DFT results

Compound  Case  Theory  Remark  E_abs = E(host + H) − E(host) − ½ E(H₂, gas) [eV]  Relative energy vs. surface H [eV]
interstitial H atom beneath the Ru(101̄0) surface  1.4 H atoms/nm², lowest-energy site within 2.15 Å below the surface  RPBE on rescaled rev-vdW-DF2 geometries  the same calculation in rev-vdW-DF2 missed its lab check on pure metals  0.57  0.99